Calculations on the Pt(111)/CdF₂(111) interface with r2SCAN+rVV10 (remark: this method failed a lab check: a work of adhesion's change between two substrates) yield a W_sep of 0.72 J/m², an effective work of adhesion min(W_sep, 2γ_metal) of 0.72 J/m² and a contact angle of 131 deg. Calculations on P2₁/c La₂SiO₅(100) covered by Fd3̄m Bi₂Ir₂O₇(100) with r2SCAN+rVV10 (remark: this method failed a lab check: work of separation) yield a W_sep of 1.32 J/m². With r2SCAN+rVV10, we obtain for P63/mmc V2AlC(0001) on R3m GeTe(11-20) (remark: this method failed a lab check: work of separation) a W_sep of 3.09 J/m². With r2SCAN+rVV10, we obtain for P6/mmm LaCu2(0001) on Pm-3m VIr3(110) a W_sep of 4.65 J/m², a shortest interfacial contact distance of 2.49 angstrom and a contact potential difference V_CPD of -0.39 eV. Calculations on the Pd(111)/YF₃(001) interface with r2SCAN+rVV10 (remark: this method failed a lab check: a work of adhesion's change between two substrates) yield a W_sep of 0.72 J/m², an effective work of adhesion min(W_sep, 2γ_metal) of 0.72 J/m² and a contact angle of 128 deg. Calculations on the Ni(001)/V-ended V₃Si(111) interface with r2SCAN+rVV10 (remark: this method failed its lab check) yield a W_sep of 4.79 J/m², an effective work of adhesion min(W_sep, 2γ_metal) of 4.79 J/m² and a contact angle of 50 deg. Calculations on Pnma LaScO3(100) on I-42d CuInS2(110) with r2SCAN+rVV10 yield a W_sep of 1.08 J/m², a shortest interfacial contact distance of 2.18 angstrom and an interface dipole potential of -0.70 eV. With r2SCAN+rVV10, we obtain for Fd-3m TiW(110) [bcc (110)] on R-3c LaAlO3(10-14) (remark: this method failed a lab check: work of separation) a W_sep of 2.04 J/m². With r2SCAN+rVV10, we obtain for R3̄m Bi₂Te₃(0001) covered by P6/mmm LaGa₂(0001) (remark: this method failed a lab check: work of separation) a W_sep of 1.81 J/m². With r2SCAN+rVV10, we obtain for F4̄3m InP(110) covered by Fddd TiSi₂(001) (remark: this method failed a lab check: work of separation) a W_sep of 1.45 J/m². Calculations on Cu3Au(111) on TiO2-ended SrTiO3(001) (cubic perovskite structure) with r2SCAN+rVV10 (remark: this method failed a lab check: a work of adhesion's change between two substrates) yield a W_sep of 1.05 J/m², an effective work of adhesion min(W_sep, 2γ_metal) of 1.05 J/m² and a contact angle of 111 deg. With r2SCAN+rVV10, we obtain for Zn(0001) on SnO2(101) (rutile structure) (remark: this method failed its lab check) a W_sep of 1.12 J/m², an effective work of adhesion min(W_sep, 2γ_metal) of 1.12 J/m² and a contact angle of 21 deg.